We ran HSE06 on a Co-on-Ni substitution (site 1 of 2) in BaNi$_{4}$O$_{8}$ (R$\bar{3}$m) (dopant: Co, 25%) and found that its net spin magnetization integrated over the cell is 1 μB and its largest on-site spin moment is 0.808 μB. When neutral interstitial B in Sc$_{2}$NO (R$\bar{3}$m) (pure-element reservoirs, 28-atom supercell) is calculated with HSE06 (remark: doubtful: it includes the strain energy of another functional's geometry), the E$_{form}$ is 3.2 eV. We ran r2SCAN+rVV10 on Sc substituting for Te in TeO2 (C2/c) (1 in 8) and found that its energy of substitution is -4.5 eV. We ran vdW-DF-cx on a Lu-on-Mg substitution in NaCl-type MgSe (substituted fraction x = 1/27) (remark: doubtful: it includes the strain energy of another functional's geometry) and found that its energy of substitution is -0.4 eV. When HfCoGe(001) surface (Pnma) (14.2 Å thick film) is calculated with MS1, the density of states N(E) averaged over approximately E$_{F}$ ± 0.2 eV is 0.796 states/eV per atom. When a neutral Si-site vacancy (site 2 of 3) in PtCo$_{7}$Si$_{3}$Ge (Pm) (pure-element reservoirs, 24-atom supercell) is calculated with PET-OMat-S (machine-learned potential), the E$_{form}$ is 3.0 eV. We ran PBEsol on Pb$_{2}$Cd$_{2}$S$_{3}$Te(010) surface (Cm) (6.1 Å thick film) and found that its valence band maximum below the vacuum level is 5.1 eV. We ran r2SCAN+D3(BJ)-ATM on MgCu$_{2}$Se$_{2}$(11$\bar{2}$0) surface (R$\bar{3}$m) (11.7 Å thick film) and found that its CBM depth below vacuum is 4.0 eV. When the neutral Cs self-interstitial in cubic CsCdCl$_{3}$ (pure-element reservoirs, 40-atom supercell) is calculated with PBEsol, the E$_{form}$ is 0.1 eV. We ran HSE06 on a neutral O-site vacancy in Cs$_{3}$SO$_{4}$F (P$\bar{4}$3m) (36-atom host supercell) and found that its computed maximum gap around the Fermi energy is 4.880 eV and its computed energy of the lowest unoccupied state relative to the highest occupied state is 4.880 eV. We ran PBEsol on neutral interstitial B in Mg$_{2}$Au$_{9}$Zn (P4/mmm) (pure-element reservoirs, 24-atom supercell) and found that its E$_{form}$ is 1.8 eV. We ran r2SCAN+D3(BJ)-ATM on a neutral Ga vacancy (site 1 of 3) in In5Ga3As8 (Pm) (32-atom cell, from the pure elements) (remark: doubtful) and found that its E$_{form}$ is 3.6 eV. When Ca$_{2}$Pd$_{2}$Cu (Fdd2) is calculated with r²SCAN, the computed VBM–CBM gap is 0.0 eV. When Hf$_{5}$ZrRu$_{6}$(010) surface (Cmmm) (6.8 Å thick film) is calculated with PBEsol, the E$_{surf}$ is 2.6 J/m². We ran HSE06 on Sc$_{2}$CoSi$_{2}$ (P4/mbm) (remark: doubtful: it includes the strain energy of another functional's geometry) and found that its enthalpy of formation is -0.7 eV/atom. We ran r²SCAN on Ca$_{4}$Ir$_{4}$Ru$_{3}$Au (P2/m) and found that its mean separation ⟨d⟩ between gold and its 12 closest neighbors is 2.926 angstrom and its mean separation ⟨d⟩ between ruthenium and its 12 closest neighbors is 2.901 angstrom. We ran PBEsol on Na5HF4 (C2/m) and found that its cell volume per atom is 13 Å³ per atom. We ran PBEsol on In$_{4}$GaP$_{4}$As (I$\bar{4}$m2) and found that its unit cell dimension a is 4.119 angstrom, its length of lattice vector c is 29.22 angstrom, its D$_{calc}$ is 4.875 g/cc, its ⟨d$_{NN}$⟩ is 2.507 angstrom and its smallest interatomic separation is 2.414 angstrom. We ran HSE06 on Sn substituting for Ge in CaGe2P2 (R-3m) (1 in 14) (remark: doubtful: it includes the strain energy of another functional's geometry) and found that its energy of substitution is -0.1 eV. When the neutral Ag self-interstitial in PdAuAg$_{6}$ (P$\bar{6}$m2) (pure-element reservoirs, 24-atom supercell) is calculated with AM05 (remark: doubtful: it includes the strain energy of another functional's geometry), the E$_{form}$ is 2.6 eV. We ran HSE06 on a neutral Cu vacancy (6-fold site) in YCu7O12 (Im-3) (40-atom cell) and found that its density of states N(E) averaged over approximately E$_{F}$ ± 0.4 eV is 0.172 states/eV per atom. When Sr3InO (Pm-3m) is calculated with vdW-DF3-opt2, the computed VBM–CBM gap is 0.0 eV. When Ni$_{5}$Cu (P$\bar{6}$m2) is calculated with r²SCAN (remark: doubtful), the enthalpy of formation is 0.0 eV/atom. We ran HSE06 on ZnSe(11$\bar{2}$0) surface (R3m) (4.0 Å thick film) and found that its E$_{surf}$ is 0.3 J/m². Experiment gives ZnSe (F-43m) a surface energy of 0.6 J/m² ((110) face, fracture energy, fracture experiments). We ran r2SCAN+rVV10 on an I-on-Te substitution in TaSiTe (P4/nmm) (substituted fraction x = 1/8) and found that its unit cell dimension a is 3.514 angstrom, its length of lattice vector c is 10.21 angstrom, its avg. dopant–NN distance (4 neighbors) is 2.948 angstrom and its relative change in volume per atom is 0.481 %. When a N-on-P substitution (site 1 of 7) in Ga$_{7}$AlP$_{7}$As (Cm) (substituted fraction x = 1/14) is calculated with PBEsol, the energy of substitution is 0.9 eV. We ran WC on RhPt$_{8}$Pd$_{2}$(100) surface (C2/m) (20.3 Å thick film) and found that its workfunction is 5.1 eV. We ran LAK on neutral interstitial C in AuAl$_{7}$ (Fm$\bar{3}$m) (64-atom host supercell) and found that its density of states N(E) averaged over approximately E$_{F}$ ± 0.4 eV is 0.320 states/eV per atom. We ran MACE-MPA-0 (machine-learned potential) on a vanadium-on-Cr substitution in MgCrPd$_{6}$ (Pmmm) (substituted fraction x = 1/4) and found that its energy of substitution is -0.9 eV. We ran PET-OMAD-S (machine-learned potential) on a Te-on-In substitution in rocksalt InP (substituted fraction x = 1/27) and found that its energy of substitution is 0.4 eV. We ran vdW-DF3-opt1 on CoPS (P2$_{1}$/c) and found that its computed min. direct gap is 0.736 eV. We ran r²SCAN on La$_{4}$Ru$_{4}$SnGeSi$_{2}$ (I4mm) and found that its compression modulus is 71 GPa.